Computed values

We ran r²SCAN+rVV10 on Li2Mg3Si2 in R-3m, No. 166 (elements: metals) and found that its formation energy of the most stable exchange antisite pair is -0.16 eV.
When Y2Rh2Ga in Immm, No. 71 (elements: metals) is calculated with r2SCAN meta-GGA, the formation energy of the most stable exchange antisite pair is 1.32 eV.
We ran HSE06 hybrid DFT on CuCdAlTe3 in C222_1, No. 20 (elements: metals) and found that its formation energy of the most stable exchange antisite pair is 0.17 eV.
We ran r2SCAN meta-GGA on CsBiO2 in C2/c, No. 15 and found that its formation energy of the most stable exchange antisite pair is 1.91 eV.
When LaGe3 in Cmcm, No. 63 is calculated with r2SCAN meta-GGA (remark: another defect is cheaper), the formation energy of the most stable exchange antisite pair is 1.88 eV.
When CaLaGa2 in Amm2 is calculated with r2SCAN meta-GGA, the formation energy of the most stable exchange antisite pair is 0.09 eV.
When MnVTe3 in P2_1/m, No. 11 is calculated with r²SCAN+rVV10, the formation energy of the most stable exchange antisite pair is 0.11 eV.
We ran r2SCAN meta-GGA on ErIrIn in P-62m, No. 189 and found that its formation energy of the most stable exchange antisite pair is 1.31 eV.